First-principles data

Experiment gives SiC (cubic, beta, F-43m) a formation enthalpy of -65.3 kJ/mol (298.15 K). 2H-SiC was studied in DFT-LDA (remark: doubtful: it includes the strain energy of another functional's geometry), where its E_f equals -0.29 eV atom⁻¹. Within DFT (PBE), Ni3Cu3Sn2 [R-3m] (at 20 GPa) is found to have a near-Fermi-level density of states (DOS, window half-width ≈ 0.2 eV) of 0.382 states/eV per atom. TiReSi [P6̄2m] (+3% [0001] uniaxial strain, lateral dimensions fixed) was studied in SevenNet-l3i5 (machine-learned potential) (remark: without LO-TO splitting), where its ω_max(Γ) equals 341 cm^-1. ordered Ge₀.₇₅Sn₀.₂₅ [P2₁/m] (biaxial ε∥ = -0.8%, (001) plane) was studied in PET-OMAD-S (machine-learned potential), where its strain energy Es equals 1.019 meV/atom and its avg. in-plane stress (+ = tension) equals -0.797 GPa. Within GLLB-SC, CdPbO₂ [P4mm] (at a pressure of 6 GPa) is found to have a direction-averaged hole mass mh (harmonic mean) of 0.455 m0. Within DFT (r2SCAN), ordered Si₀.₅Ge₀.₅ [P6₃/mmc] (at a pressure of 4 GPa) is found to have a mean atomic volume of 17.0 A^3/atom. Within DFT (PBE), YAlTaNbO₈ [P2] (+2% uniaxial strain parallel to [010]) is found to have a calculated lowest direct bandgap of 3.515 eV. Zn2SeTe [P3m1] (+0.75% biaxial strain in the (11-20) plane) was studied in DFT (PBE), where its out-of-plane strain normal to (112̄0) equals -0.541 %. Within MACE-MPA-0 (machine-learned potential), Li2Ag3 [I4/mmm] is found to have a lowest zone-center optical phonon frequency (negative if imaginary) of 72.72 cm^-1. Within DFT (PBE), TaMoSe₃Te [P3m1] (remark: doubtful: it includes the strain energy of another functional's geometry) is found to have an E_f of -0.59 eV atom⁻¹. TiNb₃ [P2/m] (lattice fixed to that of HfNb₃) was studied in DFT (PBEsol), where its near-Fermi-level density of states (DOS, window half-width ≈ 0.2 eV) equals 1.642 states/eV per atom. CdBe₃S₂Te₂ [Cmm2] was studied in SevenNet-0 (machine-learned potential), where its bulk modulus B equals 56 GPa.